triclinic Hf3O12Sc4 (No. 2) was studied in HSE, where its calculated minimum direct energy gap equals 6.09 eV and its calculated E_gap with SO coupling equals 6.01 eV. cryolite-type sodium hexafluoroyttrate was studied in r2SCAN+rVV10, where its ΔH_f equals -3.55 eV/atom. anti-CdI2-type dititanium oxide (No. 164) was studied in GGA-PBEsol, where its density equals 5.20 g/cc, its decomposition energy (negative if stable) equals 40 meV/atom and its density of states at the Fermi energy equals 0.35 per eV per atom. Experimentally, Ti2O (P-3m1) has a density of 5 g/cm³ (hexagonal, X-ray density). monoclinic BC12Ta12V36 (No. 6) (ISPIN = 1) was studied in r²SCAN, where its volume per atom equals 12.1 Å^3/atom. tetragonal Ge2O7Sr3 (No. 139) was studied in HSE06 (on a learned potential's structures, which DFT didn't relax again where its forces were small, with any size correction from that potential's own relaxations, and in HSE06's lattice), where its HSE06-calculated migration energy E_m of Cu_i along the easiest route equals 0.347 eV. Within r²SCAN, Mg2TiO4 (Ima2) is found to have a ΔH_f of -3.14 eV/atom. Measurements on Mg2TiO4 (Fd-3m) find a formation enthalpy of -2164 kJ/mol (298 K). anti-Th3P4-type Gd4Sb3(100) surface was studied in r²SCAN (remark: on the second side of (100), nearest to Gd), where its dissociative chemisorption energy of H2 with fragments on neighbouring sites at the r²SCAN level equals -1.63 eV. Within HSE, monoclinic N8Nb8O24SnSr15 (No. 8) is found to have a calculated energy gap of 1.49 eV.